LAK on r2SCAN geometries predicts that an O atom (bonded to 2 In and 1 Ga at 1.84 to 2.04 Å) in amorphous InGaZnO4 (cooled at 3 K/ps) (defect-free, quenched sample 1) (remark: such values missed their lab check; a learned potential made the glass) has a quadrupole coupling C_Q of ¹⁷O of 4.73 MHz. r2SCAN+rVV10 gives P42/nmc tetragonal Hf0.5Zr0.5O2, Ga on 6.25% of cation sites, compensating O vacancies on 1.56% of O sites (clamped to the polar phase's (111) plane at 0% biaxial strain, in its own lowest orientation, one quasi-random Hf15Zr15Ga2O63 cell) (remark: not checked against measurements; the tetragonal cell is distorted, and is tetragonal only on average) a mean optical permittivity of 4.85. DFT (PBEsol) predicts that Sb-doped wurtzite AlN with Sb on 25% of cation sites (stress-free, one quasi-random Al36Sb12N48 cell, single domain) (remark: the same calculation in r2SCAN+rVV10 missed its lab check) has a piezoelectric constant d33 of 0.1 pm/V, a piezoelectric constant d31 of 0.6 pm/V, a piezoelectric constant d15 of -2.7 pm/V and a piezoelectric constant d33,f of a clamped film (along c) of 0.61 pm/V. B2GP-PLYP-D3(BJ)//ωB97X-D3(BJ) predicts that the gas-phase dissociation GaMe2(NH3) → GaMe(NH3) + CH3 (remark: not checked against measurements) has a bond dissociation energy at 0 K of 1.62 eV. harmonic transition-state theory on optB88-vdW//rev-vdW-DF2 gives the ε-TaN(10-11) surface reaction NH3(ad) + O(ad) → NH2(ad) + OH(ad) (N termination) (remark: the same calculation in rev-vdW-DF2 missed its lab check on barriers) a log10 of the forward rate constant in s⁻¹ (200 °C, per site at unit coverages) of 4.1, a log10 of the forward rate constant in s⁻¹ (300 °C, per site at unit coverages) of 5.5, a log10 of the forward rate constant in s⁻¹ (400 °C, per site at unit coverages) of 6.5 and a log10 of the backward rate constant in s⁻¹ (300 °C, per site at unit coverages) of 5.1. HSE06 on r2SCAN geometries gives an O atom (bonded to 2 In, 1 Ga and 1 Zn; 3.81 Å from the defect) at interstitial H (charge -1; as a hydroxyl; nearest metals Zn at 2.5 Å, In at 2.6 Å, In at 2.7 Å, In at 3.4 Å and In at 3.6 Å) in amorphous In-Ga-Zn oxide (In:Ga:Zn = 10:1:1) (remark: such values missed their lab check; a learned potential made the glass; it may ionize in a larger cell; metals trap two of the electrons, and in HSE06 such forms are almost never as stable as charge +1; includes a lasting rearrangement of the glass) a quadrupole coupling C_Q of ¹⁷O of 2.73 MHz. DFT (r2SCAN) predicts that missing O atom near the interface of amorphous HfO2 with amorphous InGaZnO4 (5.2 Å into the amorphous InGaZnO4 from interface 2, at a site bonded to 1 Ga + 2 In, Fermi level at the VBM of amorphous InGaZnO4, against O2 molecules) (remark: one site in one model; includes a wider rearrangement of the stack; not converged with the cell's size; not checked against measurements) has a formation energy (charge +1) of 2.55 eV. DFT (r2SCAN) gives an O atom (bonded to 2 In and 1 Zn; 3.82 Å from the defect) at an O vacancy (charge +2; the missing O was bonded to 1 In, 1 Ga and 2 Zn; nearest metals Zn at 2.1 Å, In at 2.5 Å, Ga at 2.6 Å, Zn at 2.7 Å and Zn at 3.5 Å) in amorphous In-Ga-Zn oxide (In:Ga:Zn = 4:2:3) (remark: such values missed their lab check; a learned potential made the glass; includes a lasting rearrangement of the glass) a quadrupole coupling C_Q of ¹⁷O of 5.27 MHz and a field-gradient asymmetry η of 0.58. r2SCAN with semicore states gives an O atom (bonded to 2 In and 2 Zn at 1.93 to 2.24 Å) in amorphous In-Ga-Zn oxide (In:Ga:Zn = 5:1:6) (defect-free, quenched sample 2) (remark: such values missed their lab check; a learned potential made the glass; the sign means little, as η is near 1) a quadrupole coupling C_Q of ¹⁷O of 2.14 MHz. ωB97M-V/C-PCM//B3LYP-D4 gives the aqueous cleavage of the P-O bond of [PH(O)2-OCH2CH3]⁻ by OH⁻ (3 further explicit waters, etchant at 1 mol/L, associative path) (remark: this method missed its lab check; continuum solvation is poor at so high a charge) a Gibbs energy barrier at 25 °C (largest rise from the reactants or any minimum reached first) of 129.1 kJ/mol and a log10 of the Eyring rate per bond in s⁻¹ (25 °C, 1 mol/L of etchant) of -9.8. r2SCAN+rVV10//rev-vdW-DF2 predicts that the (201) surface plane of HfSi (space group Pnma) (outer planes as cut: Hf/Hf/HfSi/Si at depths of 0.0/0.1/0.7/1.4 Å, axes: 6.9 × 3.8 × 5.2 Å) (remark: not checked against measurements) has a work function of 3.53 eV. HSE06 on r2SCAN geometries (VASP) gives zirconium replacing silicon at the intrinsic stacking fault on the (111) plane in SiC (space group F-43m) (charge 0) (remark: not checked against measurements) a segregation energy (on the site nearest the fault plane, negative if bound) of -0.235 eV and a segregation energy (on the lowest site near the fault, negative if bound) of -0.232 eV. B2GP-PLYP-D3(BJ)//ωB97X-D3(BJ) gives the gas-phase ion-pair formation e⁻ + TeO2Cl → TeOCl⁺ + O⁻ + e⁻ (remark: not checked against measurements) a thermochemical threshold energy at 0 K of 9.83 eV. scalar-relativistic r2SCAN predicts that an isolated Mn⁰–Re⁰ atom pair (lowest electronic state found, the interaction energy over the bare nuclei's repulsion) (remark: not checked against measurements; lacks spin-orbit coupling, which matters here) has a screening function (1.6 Å apart) of 0.000155, a screening function (1.8 Å apart) of 4.09e-06, a screening function (2 Å apart) of -4.5e-05 and a screening function (2.2 Å apart) of -8.46e-05. RPBE predicts that BAs (space group F-43m) (in shear on (111) along [11-2], other stresses relaxed) (remark: not checked against measurements; another distortion may set in much earlier) has an engineering shear strain at the peak stress of 42 %. rev-vdW-DF2 predicts that the reaction BC* → B* + C* on Si-terminated C54-TiSi2(111) (remark: the saddle has no imaginary mode on a rigid slab; the surface itself rearranges) has a B-C distance in the transition state (breaking bond) of 2.31 Å, a net Bader charge on the adsorbate in the transition state of -3.58 e and a zero-point correction to the forward barrier of -0.04 eV.